DFT results

We ran r²SCAN+rVV10 on a C atom (bonded to 2 H, C and Ru) of gaseous dicarbonyl(cyclopentadienyl)(ethyl)ruthenium (RuCpEt(CO)2) (isolated molecule) and found that its bond length C-H is 1.09 Å, its bond length C-C is 1.52 Å and its bond length C-Ru is 2.15 Å.

We ran DFT-r2SCAN on an O atom (neighbours Ga at 1.84 Å (which has 5 O), Zn at 1.91 Å (4 O), In at 2.13 Å (5 O); 2.62 Å from the defect) at interstitial H (charge -1; as H on metal; nearest metals Zn at 1.8 Å, In at 1.9 Å, Zn at 2.4 Å, In at 3.3 Å and Zn at 3.4 Å) in amorphous In-Ga-Zn oxide (In:Ga:Zn = 2:1:2) (remark: such values missed their lab check; a learned potential made the glass; usually not the lowest form at this charge) and found that its quadrupole coupling C_Q of ¹⁷O is 4.08 MHz and its field-gradient asymmetry η is 0.77.

We ran TASK on interstitial H near the interface of nitrided SiO2 on 4H-SiC(11-20) (6.8 Å into the 4H-SiC from interface 2, bonded to 1 C at charge +1, bonded to 4 Si at charge -1) (remark: one site in one model; the same calculation in HSE06 missed its lab check) and found that its transition level above valence band of 4H-SiC (+1/-1) is 1.48 eV.

When the etch step CH3Cl(g) → CH3 (on 1 Si) + Cl (on 1 Si) (CH3Cl breaking its C-Cl bond) on clean p(2×2)-reconstructed Si(100) surface with buckled dimers (1.18 nm² cell) is calculated with r²SCAN+rVV10 (remark: not checked against measurements), the activation barrier (from the adsorbed state) is 0.15 eV, the transition-state energy (relative to the separated reactants) is -0.53 eV and the reverse barrier is 2.78 eV.

We ran r²SCAN-D4//ωB97X-D3(BJ) on gaseous Ir(EtCp)2 (name: bis(ethylcyclopentadienyl)iridium) (remark: not checked against measurements) and found that its vertical ionization energy is 4.51 eV, its adiabatic ionization energy is 3.85 eV, its adiabatic electron affinity is 0.58 eV and its anion vertical detachment energy is 1.27 eV.

When AlF3* on Rh(211) is calculated with optB88-vdW//rev-vdW-DF2 (remark: the same calculation in rev-vdW-DF2 missed its lab check on binding energies), the harmonic free energy of adsorption at 10 Pa (200 °C) is -0.55 eV, the harmonic free energy of adsorption at 10 Pa (300 °C) is -0.32 eV and the harmonic free energy of adsorption at 10 Pa (400 °C) is -0.08 eV.

When Co migration by the vacancy mechanism in HfN (Fm-3m) (on N's site, paired with a vacancy of N) is calculated with optB86b-vdW on r²SCAN geometries (remark: not checked against measurements; activation energies built on it missed their lab check), the migration barrier (in all three dimensions) is 2.94 eV and the top of the highest hop in which the guest moves (above the lowest guest-vacancy pair) is 2.83 eV.

We ran RPBE on rescaled r²SCAN geometries on a free-standing 1.12 nm thick (100) film of PtSi (Pnma) (16 atomic layers, both faces Si-terminated and cut 0.96 Å above the next Pt layer, 300 K, current along [001]) (remark: not checked against measurements) and found that its ballistic conductance per width (Fermi level shifted by -0.2 eV) is 4.09 G₀/nm, its ballistic conductance per width (Fermi level shifted by -0.1 eV) is 3.54 G₀/nm, its ballistic conductance per width (Fermi level shifted by +0.1 eV) is 4.47 G₀/nm and its ballistic conductance per width (Fermi level shifted by +0.2 eV) is 6.41 G₀/nm.

When gaseous BMe2(AsH3) (name: (arsine)dimethylboron) is calculated with PBE0-D3(BJ)//ωB97X-D3(BJ) (remark: not checked against measurements), the anion vertical detachment energy (the anion is rearranged) is 3.06 eV.

We ran r²SCAN+rVV10 on r²SCAN geometries on an extra Cu atom in hydrogenated amorphous silicon, with 10% H (charge 0, mean over cells) (remark: not checked against measurements; a learned potential made the glass; charge or spin leaves the guest in some cells; a saddle is unconfirmed) and found that its barrier to migrate 10 Å from its lowest site is 1.27 eV.

We ran HSE06 on r²SCAN+rVV10 geometries on an Al_Zr + V_O complex at the (100)-plane 180° domain wall in Pca2₁ orthorhombic ZrO2 (with the tetragonal pattern reversed and the polar layers in register, charge +1, defect at (0, 0, 0) and (0.25, -0.25, -0.25) of the non-polar parent's cell, 3-fold O site, one defect per 51 Å² of wall, wall moving with oxygen crossing the cation plane) (remark: not checked against measurements) and found that its barrier for the same area of wall without the defect is 0.079 eV.

When Ru at the coincidence interface of Mo(001) with TiN(001) (one solute atom per 0.79 nm², matched at 8:9 surface cells, rotated by 45°, TiN strained by -0.7% and -0.7%) is calculated with DFT-r2SCAN (remark: not checked against measurements; an idealized interface, with no sites tried inside the TiN), the free-surface segregation energy from a substitutional site in bulk Mo (negative if bound) (solute on the Mo fracture surface) is -1.05 eV.